Calculated properties

VCoRuPt (Pmmm)
functional: r2SCAN
Fermi-level density of states g(EF) in the presence of SOC: 0.62 per eV per atom
binding energy per atom relative to free atoms (SOC included): 5.43 eV per atom

Cs2AsH (Cmcm)
functional: r2SCAN+rVV10
Cs-site Vzz: -1.14 ×10²¹ V/m²
cesium electric field gradient (EFG) asymmetry parameter: 0.65
Cs quadrupolar coupling magnitude: 0.094 MHz
highest nuclear quadrupole resonance frequency of cesium: 0.019 MHz
As-site Vzz: 28.2 ×10²¹ V/m²
arsenic electric field gradient (EFG) asymmetry parameter: 0.00